When a neutral O interstitial in alpha-cristobalite GeO2 (P41212) (24-atom cell) is calculated with DFT-PBE, the largest host-atom relaxation distance is 0.842 angstrom.

We ran DFT-PBEsol on calcium boride (CaB6) (Pm-3m) (remark: doubtful: it includes the strain energy of another functional's geometry) and found that its formation energy from the elements is -0.39 eV per atom. Experimentally, CaB6 (Pm-3m) has a formation enthalpy of -28.6 kcal/mol (298 K).

When the (111) facet of cobalt metal (Co) (Fm-3m) (15.9 Å thin film) is calculated with EAM (force field), the E_surf is 2.33 J/m2. In experiments on Co (Fm-3m), the mean surface energy is 2.282 J/m² (high temperature, near melting point).

When Se (P3121) is calculated with hybrid DFT (HSE06), the theoretical largest spacing between adjacent energy levels near the Fermi level is 1.141 eV and the theoretical HOMO-LUMO gap is 1.141 eV. Experimentally, it has a band gap of 1.8 eV (298 K).

When CeTe (Pm-3m) is calculated with DFT (LDA), the cell length a is 3.756 angstrom, the ρ is 8.390 g/cm^3, the mean nearest-neighbour distance is 3.253 angstrom and the minimum distance between any two atoms is 3.253 angstrom.

We ran DFT (r2SCAN) on the (10-11) facet of heazlewoodite (trinickel disulphide) (12.2 Å thin film) and found that its workfunction is 4.68 eV.

When PdAu (R-3m) (-0.5% biaxial strain in the (0001) plane ({111} of the parent cubic lattice)) is calculated with DFT-PBEsol, the cell length a is 2.818 angstrom and the cell parameter along the c axis is 13.70 angstrom.

When substitutional I on the S site (IS) (site 2 of 3) in ordered ZnS0.6Se0.4 (Cm) (substituted fraction x = 1/9) is calculated with DFT-PBEsol, the cell length a is 6.793 angstrom, the unit cell dimension b is 3.922 angstrom, the cell parameter along the c axis is 16.21 angstrom, the average of the 4 shortest interatomic distances from the doping site is 2.782 angstrom and the change in average atomic volume is 4.675 %.

When the (111) facet of fcc elemental ruthenium (15.4 Å thin film) is calculated with DFT-PBE, the D(E) averaged from about 0.2 eV below to about 0.2 eV above EF is 1.293 states/eV per atom.

We ran PET-OMAD-S (machine-learned potential) on the (100) facet of ordered GaP0.5As0.5 (Pmn2_1) (5.9 Å thin film) and found that its E_surf is 0.70 J/m2.

We ran DFT (r2SCAN) on the (010) facet of GeCSi6 (Cm) (9.1 Å thin film) and found that its ionization energy is 5.04 eV.

When the (001) facet of GeSi2 (C2/m) (film thickness: 19.2 Å, termination: H) is calculated with HSE06@PBE, the theoretical energy band gap is 1.38 eV.

We ran DFT-PBE on a neutral missing Ta atom (VTa) in TaAsO5 (P4/nmm) (28 atoms per supercell) and found that its total magnetization of the cell is 5 μB and its largest on-site spin moment is 1.261 μB.

We ran DFT (LDA) on InAlPSb (Pm) and found that its cell length a is 7.304 angstrom, its unit cell dimension b is 4.213 angstrom, its cell parameter along the c axis is 7.306 angstrom and its β angle of the conventional unit cell is 109.6 degrees.

When ZrPtSi2 (Pmn2_1) is calculated with MACE-MPA-0 (machine-learned potential), the softest optical mode frequency at q = 0 (negative if unstable) is 50.58 cm-1.

When a neutral Sc-on-Ni antisite defect (ScNi) in half-Heusler ScNiSb (24-site supercell, all Δμ = 0 relative to the elemental phases) is calculated with r2SCAN+rVV10 (remark: doubtful: it includes the strain energy of another functional's geometry), the ΔEf is 4.50 eV.

We ran DFT (r2SCAN) on HfZr7C6N2 (C2/m) and found that its formation energy from the elements is -1.36 eV per atom.

We ran HSE06@PBE on boron nitride (BN) (P3m1) (+1% biaxial strain in the (0001) plane) and found that its theoretical largest spacing between adjacent energy levels near the Fermi level is 5.575 eV and its theoretical HOMO-LUMO gap is 5.575 eV. In the lab, unstrained BN (h-BN, P63/mmc) shows a band gap of 6.1 eV.

We ran optB88-vdW on substitutional Cd on the Li site (CdLi) in LiAgF2 (I-42d) (substituted fraction x = 1/8) (remark: doubtful: it includes the strain energy of another functional's geometry) and found that its substitution energy E_sub is 3.15 eV.

When Ru3Ga (I4/mmm) is calculated with DFT (LDA), the D(E) averaged from about 0.2 eV below to about 0.2 eV above EF is 1.183 states/eV per atom and the average vF is 3.484 10⁵ m/s.

When substitutional Sc on the Zr site (ScZr) in ZrCoNiSi2 (I-4m2) (substituted fraction x = 1/5) is calculated with DFT-PBEsol, the substitution energy E_sub is 0.18 eV.

When Ti2CN (P4/mmm) is calculated with DFT (LDA), the D(E) averaged from about 0.2 eV below to about 0.2 eV above EF is 0.318 states/eV per atom and the average vF is 5.922 10⁵ m/s.

When LaThZn (Ima2) is calculated with TPSS, the D(E) averaged from about 0.4 eV below to about 0.4 eV above EF is 1.177 states/eV per atom.

We ran DFT-PBE on neutral H in an interstitial position (H_i) in MgNiO2 (C2/m) (24 atoms per supercell) (remark: doubtful) and found that its total magnetization of the cell is 5 μB and its largest on-site spin moment is 1.446 μB.